Ti₂GaB₃ (space group Imm2, no. 44) was studied in DFT-r2SCAN, where its cell volume per atom equals 10.4 Å³/atom.
ordered Sc₂In₀.₅Al₀.₂₅Ga₀.₂₅ (space group Imm2, no. 44) was studied in DFT-PBEsol, where its cell volume per atom equals 21.3 Å³/atom.